Calculated properties

BaF₅Ga [P2₁2₁2₁, no. 19], conduction electrons | r2SCAN + SOC | Seebeck coefficient at 900 K (doping 1e+18 per cm³) -567 μV/K | Seebeck coefficient at 900 K (doping 1e+19 per cm³) -370 μV/K | Seebeck coefficient at 900 K (doping 1e+20 per cm³) -182 μV/K